Calculated properties

1. carbon vacancy near the interface of SiO$_2$ with the two polar faces of 4H-SiC in model 3, 4H-SiC(0001)/SiO$_2$, Si face, interface 1, 3.8 Å inside the SiC, site coordination 4 Si: TASK (remark: one site in one model; the same calculation in HSE06 missed its lab check) Fermi level above the 4H-SiC VBM at which charge states +2 and +1 have equal formation energy 0.99 eV, Fermi level above the 4H-SiC VBM at which charge states +1 and 0 have equal formation energy 1.16 eV, Fermi level above the 4H-SiC VBM at which charge states 0 and -1 have equal formation energy 2.42 eV, Fermi level above the 4H-SiC VBM at which charge states -1 and -2 have equal formation energy 2.35 eV